| Compound | Symmetry | System | Method | Remark | Result | measured |
|---|---|---|---|---|---|---|
| CdIn2N4Sn | #31 | - | r2SCAN+rVV10 | - | magnetic moment per atom 0.00 Bohr magnetons per atom | - |
| Bi4O11PbTa2Te | #26 | - | HSE | - | calculated direct band gap 2.00 eV | - |
| K2O6TeW | #11 | - | HSE | - | magnetic moment per atom 0.00 Bohr magnetons per atom | - |
| HfSnSe3 | Pnma | - | r2SCAN+rVV10 | - | cell volume per atom 26.8 A^3/atom | - |
| ordered Hf2Te0.5S0.5 | #194 | - | anisotropic Eliashberg theory in r2SCAN | - | Tc (anisotropic Eliashberg, r2SCAN) 0.0 K | - |
| NiO4Pt3 | #65 | - | r2SCAN+U | the magnetic order is undecided | magnetic moment per atom 0.19 Bohr magnetons per atom | - |
| Nb9PS8 | #187 | - | r²SCAN | - | cell volume per atom 15.7 A^3/atom | - |
| ordered Mg0.75Zn0.25O2 | #148 | (11-23) surface plane | r²SCAN | - | E_surf 1.42 J m-2 | - |
| TiSn2O6 | P42/mnm | temperature: 300 | r²SCAN | - | c-axis phonon thermal conductivity κph at T = 300 K (Boltzmann transport equation, r²SCAN meta-GGA) 21.16 W m-1 K-1 | - |
| CdO4Pt3 | #223 | - | r²SCAN | - | ρ 12.93 g/cm³; signed distance to the hull of all other phases (positive above) 129 meV/atom; E_coh per atom 4.29 eV atom⁻¹; DOS(EF) 0.16 per eV per atom | - |
| Se2TaTl3 | #160 | - | r2SCAN+rVV10 | - | ρ 10.23 g/cm³; signed distance to the hull of all other phases (positive above) 39 meV/atom; E_coh per atom 3.95 eV atom⁻¹; DOS(EF) 0.35 per eV per atom | - |
| F5LuMg | #14 | - | PBE0 | - | cell volume per atom 13.2 A^3/atom | - |
| CaFe2Na3O12P3 | #15 | - | HSE06, on the structure from r2SCAN+U, of the electrons alone, at long wavelengths | - | index of refraction 1.637; birefringence 0.026 | - |
| AlLiS4Si | #112 | - | HSE | - | calculated band-gap energy 4.06 eV | - |
| Ga3N16P3Si6 | #1 | - | r2SCAN, quasi-harmonic to first order | - | average linear CTE at 300 K (r2SCAN) 1.6 ×10⁻⁶ K⁻¹; r2SCAN average linear TEC in the range 300–1000 K 3.1 ×10⁻⁶ K⁻¹; mode-averaged Grüneisen parameter at 300 K calculated with the r²SCAN functional 0.48; r2SCAN thermal pressure coefficient at 300 K 1.03 MPa/K; axial thermal expansivity along a at T = 300 K from r²SCAN 1.4 ×10⁻⁶ K⁻¹; αb (300 K, r2SCAN) 1.3 ×10⁻⁶ K⁻¹ | - |
| CHf3N | #160 | gap: HSE06, wavelength: 193, period: 100, width: 30, height: 150 | PBEsol, with independent particles | - | 193 nm refractive index (RI) of the film 2.12; Im(ñ) of the film at 193 nm 1.78 | - |
| Bi2O2Te (bismuth oxytelluride) | #164 | - | r²SCAN | - | bulk modulus B 86 GPa | - |
| CdHg2S4Zn | #82 | - | r2SCAN+rVV10 | - | shear modulus G 18 GPa; modulus of elasticity in tension 50 GPa | - |
| CoCuHO5V | #19 | - | r²SCAN | - | maximum on-site magnetic moment 2.47 μ_B; magnetization 0.25 T; energetic preference for ferromagnetism over the lowest-lying alternative ordering -20 meV per magnetic atom | - |
| KN2Ta | #122 | - | SCAN | - | ρ 5.69 g/cm³ | - |
| O4RuTi | #65 | (100) surface plane | r²SCAN | - | E_surf 0.88 J m-2 | - |
| Ba4Mg2B3C9O15N9 | P1 | - | HSE | - | cell volume per atom 11.6 A^3/atom | - |
| Cs4S3SeSn | #218 | temperature: 300 | Boltzmann equation in PET-MAD, on a structure that the potential relaxed and DFT didn't | - | Tr(κL)/3 at 300 K (BTE, ML interatomic potential) 0.42 W m-1 K-1; MLIP-BTE lattice thermal conductivity κL in the best-conducting direction at 300 K 0.42 W m-1 K-1; lattice contribution to the thermal conductivity at 300 K, minimized over direction (Boltzmann equation, ML interatomic potential) 0.42 W m-1 K-1; κL anisotropy (max/min) at 300 K from the phonon BTE with an ML potential 1.00; orientation-averaged phonon thermal conductivity at 300 K excluding phonon-isotope scattering (BTE with MLIP force constants) 0.42 W m-1 K-1; mean relative phonon linewidth at 300 K (BTE, machine-learning potential) 6.96 % | - |
| Sb2Te3 (antimony(III) telluride) | #62 | spin polarisation off | r2SCAN+rVV10 | - | ρ 6.02 g/cm³; E_coh per atom 2.73 eV atom⁻¹ | Sb2Te3 (R-3m): cohesive energy = 2.53 eV per atom (heats of formation); Sb2Te3 (tetradymite, R-3m): density = 6.44 g/cm³ |